aluminium antimonide (AlSb), nitrogen-for-antimony substitution by HSE → highest stable charge q 0.00 e
3C-carborundum, tantalum-for-silicon substitution by DD-RSH-CAM (remark: a further charge may be stable) → highest stable charge q 1 e, lowest charge state that is stable 0.00 e